Computed values

Calculations on rhombohedral Cu$_2$NiRu(11$\bar{2}$0) surface in R3m (slab thickness = 6.4 Å) with DFT-HSE06 yield a calculated band gap of 0.0 eV.

Calculations on the (100) surface of Ti7Rh in Immm (4.6 Å film) with DFT-PBEsol yield a calculated band gap of 0.0 eV.

Calculations on monoclinic AlBGaSb$_3$ in Cm with r2SCAN+D3(BJ) yield a calculated band gap of 0.5 eV.

With DFT-HSE06, we obtain for orthorhombic Hg$_3$SSe$_2$(100) surface in Cmc2$_1$ (slab thickness = 19.2 Å) a calculated band gap of 0.8 eV.

With HSE06+D3, we obtain for SbGaSe2Te in Pm a calculated band gap of 0.9 eV.

With DFT-HSE06, we obtain for a freestanding sheet of tetragonal CrO$_5$P in P4/n (1 monolayer) a calculated band gap of 3.8 eV.

With HSEsol, we obtain for orthorhombic Ag$_3$BrI$_2$ in Imm2 a calculated band gap of 2.3 eV.

With DFT-PBEsol, we obtain for orthorhombic Nb$_4$TaTi$_4$ in Fmm2 a calculated band gap of 0.0 eV.

Calculations on cubic H$_6$K$_2$Pd in Fm$\bar{3}$m with DD-PBE0 yield a calculated band gap of 6.0 eV.

Calculations on a (001)-oriented surface of cubic strontium hexafluorotitanate (SrTiF$_6$) in Fm$\bar{3}$m (slab thickness = 12.8 Å) with DFT-PBEsol yield a calculated band gap of 4.6 eV.

Calculations on the (11-20) surface of InBi in P-6m2 (15.4 Å film) with DFT-HSE06 yield a calculated band gap of 0.0 eV.

Calculations on triclinic Al$_5$As$_4$InP$_2$ in P1 with M06-2X yield a calculated band gap of 3.9 eV.